crystal, space group, system, functional, Al-N bond length (most elongated bond of this type) under a shear strain of 17.5% [Å], Al-N bond length (most elongated bond of this type) under a shear strain of 21% [Å], Al-N bond length (most elongated bond of this type) under a shear strain of 24.5% [Å], Al-N bond length (most elongated bond of this type) under a shear strain of 28% [Å], Al-N bond length (most elongated bond of this type) under a shear strain of 31.5% [Å], Al-N bond length (most elongated bond of this type) under a shear strain of 35% [Å]
cubic aluminum nitride, F-43m, fully relaxed (111)[11-2] shear deformation, r²SCAN, 1.902, 1.905, 1.909, 1.913, 1.917, 1.921